Calculated properties

| Formula | Space group | Case | Functional | Result |
|---|---|---|---|---|
| intermetallic Sc$_2$Ir$_2$Zn | Immm | - | r²SCAN | formation energy -0.9 eV per atom |
| K4Li2AlGaP4 | I222 | at 2 GPa | HSE06 | calculated band gap 2.6 eV |